At the r2SCAN+rVV10 level, Ag(111)/MoO3(100) (molybdite structure) shows a spacing of 2.11 Å.
At the r2SCAN+rVV10 level, Al(111)/ZrO2(001) (tetragonal zirconia structure) shows a spacing of 1.86 Å.
At the r2SCAN+rVV10 level, Pt3Sn(111)/PtSi(011) (MnP structure) shows a spacing of 1.69 Å.
According to r2SCAN+rVV10, Pd(111)/TiO2(101) (rutile structure) has a spacing of 1.91 Å.